{"compound": "MgCp2 adsorbed on a free monolayer of MoS2, with one top S in 16 missing", "system": "adsorbed without dissociation, 0.72/nm²", "method": "r2SCAN+rVV10", "shortest non-bonded adsorbate H to surface Mo distance [Å]": 3.34, "largest change in Mg-C bond length on adsorption [Å]": 0.012}